Computed values

When V_O + F near the interface of a-Al2O3 on a-InGaZnO4 (1.6 Å into the a-InGaZnO4 from interface 2) is calculated with hybrid DFT (HSE06) (remark: one site in one model; includes a wider rearrangement of the stack; a lower structure may be missing; not checked against measurements), the binding energy (positive if bound) relative to interstitial F 6.3 Å into the amorphous InGaZnO4, Fermi level at the VBM of amorphous InGaZnO4 is 1.39 eV and the F dissociation energy to interstitial F 6.3 Å into a-InGaZnO4, E_F at mid-gap of a-InGaZnO4 is 1.39 eV.